formula, system, functional, remark, result
diplatinum silicide (112) deposited on cobalt aluminate (110), -, r2SCAN+rVV10 with HSE06 band edges, this method failed a lab check: a barrier's change between two metals on one substrate, φ_Bn 2.32 eV; φ_Bp 2.77 eV
ScNi2(110) deposited on cadmium tin arsenide (110), -, r2SCAN+rVV10 with HSE06 band edges, this method failed a lab check: a barrier's change between two metals on one substrate, φ_Bn -0.25 eV; φ_Bp 0.44 eV
InGaAs2(001) covered by thallium, -, r2SCAN with HSE06 band edges, this method failed a lab check: a barrier's change between two contacts on one III–V crystal; this method failed a lab check: a barrier's change between two nitrides or other such compounds on Si or Ge, φ_Bn -0.03 eV; φ_Bp 0.55 eV
beryllium(0001)–β-gallia-structured gallium oxide (010) interface, -, r2SCAN+rVV10 with HSE06 band edges, -, φ_Bn 0.29 eV
P4/mmm MnPt(110) on P3121 Se(10-10), -, r2SCAN+rVV10 with HSE06 band edges, this method failed a lab check: a barrier's change between two metals on one substrate, φ_Bn 1.01 eV; φ_Bp 0.57 eV
VNi3(101) deposited on gallium phosphide (110), -, r2SCAN+rVV10 with HSE06 band edges, this method failed a lab check: a barrier's change between two metals on one substrate, φ_Bn 1.38 eV; φ_Bp 0.83 eV
Im-3m Nb(110) on Pnma CaSnO3(001), -, r2SCAN+rVV10 with HSE06 band edges, this method failed a lab check: a barrier's change between two metals on one substrate, φ_Bn 0.04 eV; φ_Bp 4.17 eV
gallium nitride covered by a-Al0.7Zr0.3O1.65, -, r2SCAN with hybrid band edges, a learned potential made the glass; this method failed a lab check: barrier for electrons, conduction band offset (Al0.7Zr0.3O1.65 relative to GaN) 2.257 eV
cadmium(0001)–baddeleyite-structured zirconia(111) interface, -, r2SCAN+rVV10 with HSE06 band edges, -, φ_Bn 1.12 eV
zinc oxide (10-10) covered by ZrW2, -, r2SCAN with HSE06 band edges, this method failed its lab check, φ_Bn -0.09 eV; φ_Bp 2.59 eV
OsB2 on Si(111), -, r2SCAN with HSE06 band edges, this method failed its lab check, φ_Bn 0.57 eV; φ_Bp 0.55 eV
InGaAs2(001) covered by ZrCu5, -, r2SCAN with HSE06 band edges, this method failed its lab check, φ_Bn -0.22 eV; φ_Bp 0.74 eV
S in place of Si at the interface of TiSi(111) on Si(001), 1.12×10¹⁴ per cm², r²SCAN, a lone dopant may differ; an idealized interface; this method failed its lab check, n-type Schottky barrier Φ_Bn 0.35 eV; p-type Schottky barrier height 0.43 eV
PdCu3(111) deposited on Cu2HgSiTe4(001), -, r2SCAN+rVV10 with HSE06 band edges, this method failed a lab check: a barrier's change between two metals on one substrate, φ_Bn 0.02 eV; φ_Bp 0.67 eV
4H-SiC(000-1) covered by RhSn2, -, r2SCAN with HSE06 band edges, this method failed its lab check, φ_Bn 1.21 eV; φ_Bp 1.93 eV
"silicon(111) covered by La5Si3, with interfacial Mg", -, r2SCAN with HSE06 band edges, this method failed its lab check, φ_Bn 0.41 eV; φ_Bp 0.71 eV
CaAg(111) deposited on cubic cadmium selenide (110), -, r2SCAN+rVV10 with HSE06 band edges, this method failed a lab check: a barrier's change between two metals on one substrate, φ_Bn -0.34 eV; φ_Bp 1.73 eV
Pm-3m NbRh3(100) on C2/m As2Te3(001), -, r2SCAN+rVV10 with HSE06 band edges, this method failed a lab check: a barrier's change between two metals on one substrate, φ_Bn -0.06 eV; φ_Bp 0.72 eV
AlGaAs2(001) covered by ytterbium, -, r2SCAN with HSE06 band edges, this method failed a lab check: a barrier's change between two contacts on one III–V crystal; this method failed a lab check: a barrier's change between two nitrides or other such compounds on Si or Ge, φ_Bn 0.14 eV; φ_Bp 1.60 eV
PdCu3(100) deposited on thallium chloride (100), -, r2SCAN+rVV10 with HSE06 band edges, this method failed a lab check: a barrier's change between two metals on one substrate, φ_Bn 0.87 eV; φ_Bp 1.39 eV
bismuth(0001)–magnesium silicon nitride (010) interface, -, r2SCAN+rVV10 with HSE06 band edges, -, φ_Bn 3.26 eV
Ccce AuSn4(010) on P41212 SiO2(100), -, r2SCAN+rVV10 with HSE06 band edges, this method failed a lab check: a barrier's change between two metals on one substrate, φ_Bn 3.77 eV; φ_Bp 3.78 eV
NbGa3(101) deposited on RbSmS2(0001), -, r2SCAN+rVV10 with HSE06 band edges, this method failed a lab check: a barrier's change between two metals on one substrate; 4f levels left out, φ_Bn 2.83 eV; φ_Bp 0.26 eV
diamond(001) covered by IrGa, -, r2SCAN with HSE06 band edges, this method failed its lab check, φ_Bn 4.67 eV; φ_Bp 0.63 eV